The reaction Mo(CO)6 → Mo(CO)5* + CO at a full inhibitor layer of benzotriazole (bound by benzotriazole + OH* → C6H4N3* + H2O; 2.1 per nm²) on a-SiO2 (4.1 OH/nm²) (at a gas pressure of 10 Pa, in a 1.45 nm² simulation cell) was studied in transition-state theory on r2SCAN+rVV10 (remark: not checked against measurements; one patch of a glass that a learned potential made; the slab has a lower form; with estimated vibrations), where its activation energy for reaction out of the adsorbed state from the Arrhenius equation at 250 °C equals 1.33 eV, its log10 of the first-order pre-exponential factor for reaction of the adsorbed species in s⁻¹ at 250 °C equals 12.2, its common logarithm of the forward reaction rate coefficient (per second, from the adsorbed state) at 250 °C equals -0.7, its log10 of the rate constant of the reverse reaction in s⁻¹ at 250 °C equals 7.9, its Arrhenius activation energy of the gaseous product's desorption step, 250 °C equals 0.13 eV and its log10 of the product desorption prefactor in s⁻¹ (250 °C) equals 13.5.